When Y3PtGa3Sn2 in P-62m is calculated with MACE-MPA-0 (machine-learned potential), the formation energy is -0.76 eV per atom.